With rev-vdW-DF2, we obtain for an ordered monolayer of the sulfonic acid C18H38O3S (R-SO3H → RSO3* + ½ H2, R = octadecyl) on pristine (110) face of NiAl (surface density 4.33 molecules per nm², 1 in each cell) (remark: this kind of calculation missed its lab check; such changes were mostly too negative) a ΔΦ of -1.41 eV.
With ωB97M-V//r2SCAN+rVV10, we obtain for the reaction OH* + H2O2 → OOH* + H2O (surface group's replacement) on hydroxylated bixbyite In2O3(111), with 3.4 bridging OH per nm² (1.78 nm² cell) (remark: not checked against measurements) a ΔE<sub>ads</sub> before reaction (negative if bound) of -1.39 eV, an overall reaction energy, from separated reactants to separated products of -0.37 eV, a ΔE<sub>rxn</sub> from the separated reactants to the adsorbed products, prior to desorption of -1.04 eV and a product desorption energy of 0.67 eV.
With DFT (r2SCAN), we obtain for an O atom (bonded to 2 In and 1 Zn; 3.49 Å from the defect) at an O vacancy holding one H (charge -1; as H on metal; the missing O was bonded to 2 In and 1 Ga; nearest metals Ga at 1.6 Å, In at 1.6 Å, In at 2.8 Å, Ga at 3.2 Å and Zn at 3.5 Å) in amorphous In-Ga-Zn-O (In:Ga:Zn = 2:1:2) (remark: not checked against measurements; a learned potential made the glass; it may ionize in a larger cell; metals trap two of the electrons, and in HSE06 such forms are almost never as stable as charge +1; without the cell's charged background, about 0.2 eV higher per unit of positive charge; with the core hole its sign may differ) an initial-state oxygen 1s core-electron binding energy minus its mean value in the film without defects of 0.07 eV and an initial-state contribution to the O 1s binding energy shift, referenced to the same atom with no defect present of -0.22 eV.
Calculations on the etch step *PH2 + *PH → *P + PH3(g) (PH3 forming from PH2 and a neighbouring PH; once the site has reacted with 3 HBr) on unpassivated InP(110) surface (periodic surface cell, 1.47 nm² in area) with r2SCAN+rVV10 (remark: not checked against measurements; a higher saddle may lie on the way; the initial surface may have a lower form; the reference surface relaxed to a lower form; the saddle covers only a later part of the step; the saddle covers only part of the step) yield a reverse reaction barrier with the products still adsorbed of 0.27 eV.
With ωB97M-V//ωB97X-D3(BJ), we obtain for the pre-reaction complex of the gas-phase protolysis Ga(CH<sub>3</sub>)<sub>3</sub> + HN(CH<sub>3</sub>)<sub>2</sub> → Ga(N(CH<sub>3</sub>)<sub>2</sub>)(CH<sub>3</sub>)<sub>2</sub> + CH<sub>4</sub> (in the singlet electronic state) (remark: not checked against measurements) a H<sub>rel</sub> (298 K, separated reactants as zero) of -88.8 kJ/mol.
Calculations on a Zn atom (bonded to 4 O; 3.75 Å from the defect) at an O vacancy (charge 0; the missing O was bonded to 2 Ga and 1 Zn; nearest metals Zn at 1.5 Å, Ga at 1.9 Å, Ga at 2.4 Å, Zn at 3.2 Å and Zn at 3.4 Å) in gallium zinc oxide (amorphous, 1 Ga per 2 Zn) with LAK on r2SCAN geometries (remark: such values missed their lab check; a learned potential made the glass) yield a zinc-67 quadrupolar coupling C_Q of 32.6 MHz.
With DD-PBE0 on HSE06 geometries, we obtain for the scandium-fluorine pair (Sc<sub>Hf</sub>–F<sub>O</sub>) in HZO in Pc (polar orthorhombic phase, Hf and Zr in alternate (001) planes, charge -1, spin 1/2, on the O site with 2 Hf and 1 Zr at a mean 2.11 Å, about C1 symmetry, nucleus: Zr with 7 O at 2.06 to 2.26 Å, 3.52 Å from the atom with the most spin) (remark: not checked against measurements) a C<sub>Q</sub>(⁹¹Zr) of -21.6 MHz.
Calculations on NO adsorbed on hydroxylated β-Ga2O3(010), with 5.8 terminal OH and 5.8 bridging OH per nm² (coverage 0.73 per nm², intact) with r2SCAN+rVV10 yield a Bader net charge on the adsorbed molecule or its fragments of -0.02 e, an adsorption-induced vacuum level shift of -0.07 eV and an unsigned net spin moment of the adsorbate by Hirshfeld population analysis of 0.90 μB.
With ωB97M-V//r2SCAN+rVV10, we obtain for the reaction Zn(acnac)* + F* + Hacnac(g) → Zn(acnac)2* + HF(g) (acnac = 4-iminopent-2-en-2-olate) at a top Zn atom (originally bonded to 5 F) on ZnF<sub>2</sub>(110) surface (periodic surface cell, 1.65 nm² in area) (remark: not checked against measurements; a state may be metastable) an energy of reaction for ligand uptake of 0.49 eV.
With one-shot HSE06 on r2SCAN+rVV10 orbitals and geometries, we obtain for a free-standing (010) film of 6 cation layers cut from antipolar orthorhombic (Pbca) ZrO2 (indexed on a 10.1 × 5.3 × 5.1 Å cell, at +1.5% biaxial strain, bare) (remark: not checked against measurements; it may have no barrier to the lower form; only metastable) a γ<sub>surf</sub> (mean of both faces, relative to the equally strained crystal) of 1.41 J/m^2 and a total energy referenced to the zero-strain bulk monoclinic phase (space group P21/c) of 461.5 meV per cation.
Calculations on a dangling bond of Si3≡Si• type near the Si(001)/HfSiO<sub>4</sub> interface (0.5 Å into the Si from interface 2, the lower (001) face of Si against HfSiO4, total charge 0, reaction: Si-H + HF → Si-F + H2) with hybrid DFT (HSE06) (remark: one path at one site in one model; not checked against measurements) yield a forward reaction barrier of 1.52 eV, a reverse barrier of 1.93 eV and an energy change of the reaction (products minus reactants) of -0.41 eV.
Calculations on an antiparallel bilayer of H-WTe2 on HfS2 in AbC CbC stacking (sites lettered from the bottom, anions in capitals, strained to a common lattice) with optB86b-vdW (remark: not checked against measurements; rough, as the gap is nearly or fully closed) yield a Δφ (electrostatic potential in vacuum, above minus below) of 473.3 mV.